HISS run on Co2TeO3Cl2 (space group #11), nanosheet, 1L finished: computed electronic band gap = 4.20 eV
HSE run on Cs3TeO3F3 (space group R3), Cl substituting for F, 1 in 9 finished: substitution energy E_sub = 2.04 eV
LDA run on rutile-type SiO2(100) slab, d_slab = 10.5 Å finished: conduction band minimum below the vacuum level = 4.18 eV [expt.: SiO2 (amorphous): electron affinity 0.9 eV (298 K)]
rMS-RPBEl run on La5CoAu2 (space group Pbam) (remark: doubtful: it includes the strain energy of another functional's geometry) finished: formation enthalpy = -0.49 eV/atom
r²SCAN run on Ca2Cu3O5 (space group #65), calcium-site silver (Ag_Ca), site fraction 1/8 finished: lattice parameter a = 3.835 Å, length of lattice vector b = 19.05 Å, lattice constant c = 3.222 Å, average distance from the dopant site to its 8 nearest neighbors = 2.615 Å, relative variation of the volume per atom = 0.362 %
rev-vdW-DF2 run on Sb3Se4 (space group R-3m), neutral Se vacancy (6-fold site), 49-atom cell finished: DOS within ~0.4 eV of EF = 0.252 states/eV per atom
LDA run on CsCuS (space group Cmcm), Cl substituting for S, 1 in 12 (remark: doubtful: it includes the strain energy of another functional's geometry) finished: substitution energy E_sub = 1.22 eV
HSEsol+SOC run on Ir2Pt (space group I4/mmm), (100) surface, 6.8 Å film finished: workfunction = 5.03 eV
GGA-PBEsol run on Rb2TeCl6(101) slab (space group #87), d_slab = 11.8 Å finished: E_vac − E_VBM = 6.16 eV
TM run on K2CaCdSb2 (space group P-4m2), Bi substituting for Cd, 1 in 4 (remark: doubtful: the moment doesn't fit the electron count, so bands are partly filled on this k-mesh) finished: net spin magnetization integrated over the cell = 0.704 Bohr magnetons, highest spin moment of any atom = 0.138 Bohr magnetons
SevenNet-l3i5 (machine-learned potential) run on TaPd6Te (space group #123), palladium-site copper (Cu_Pd) (next to 8 Pd and 4 Ta), site fraction 1/24 finished: substitution energy E_sub = 0.37 eV
r²SCAN run on BaSrMgIn(110) slab (space group #216), d_slab = 11.7 Å finished: computed electronic band gap = 0.00 eV
LDA run on Cs2BiF6 (space group #164) (remark: doubtful: the average over energy may be far from the value at the Fermi level itself, and can even change the other way) finished: DOS within ~0.2 eV of EF = 0.569 states/eV per atom
rSCAN run on In5Al2NP6 (space group #8) (remark: doubtful: it includes the strain energy of another functional's geometry) finished: formation enthalpy = -0.40 eV/atom
r²SCAN run on TiCuSb(001) slab (space group #139), d_slab = 13.4 Å finished: mean nearest-neighbor separation = 2.726 Å, separation of the film's two opposite outermost atomic planes = 11.04 Å, smallest interatomic separation = 2.704 Å
r2SCAN+rVV10 run on SnGe3Si6 (space group Imm2) finished: computed largest energy gap near the Fermi level = 0.230 eV, computed HOMO-LUMO energy gap ΔEHL = 0.230 eV